DFT results

When an F atom (bonded to C; F-C 1.36 Å; one of 4 alike) of intact adsorbed hexafluorobutadiene on HfO2(-111) (monoclinic, clean surface) (surface concentration Γ = 0.76 nm⁻²) is calculated with r²SCAN on r²SCAN+rVV10 geometries (remark: at best metastable, as a reacted form is lower), the ground-state q_Bader(F) is -0.66 e, the QTAIM charge of F in the presence of the core hole, including the hole's charge is 0.06 e, the adsorbate's uptake of Bader electrons in response to core ionisation (overstates the charge transfer) is 0.24 and the spread of the F 1s initial-state shifts across like atoms (highest minus lowest) is 0.64 eV.

When an F atom (bonded to S; F-S 1.69 Å; one of 2 alike) of intact adsorbed SF4 on clean Cu(111) surface (surface concentration Γ = 1.14 nm⁻²) is calculated with r²SCAN on r²SCAN+rVV10 geometries, the ground-state q_Bader(F) is -0.66 e, the QTAIM charge of F in the presence of the core hole, including the hole's charge is -0.01 e, the adsorbate's uptake of Bader electrons in response to core ionisation (overstates the charge transfer) is 0.60 and the spread of the F 1s initial-state shifts across like atoms (highest minus lowest) is 0.07 eV.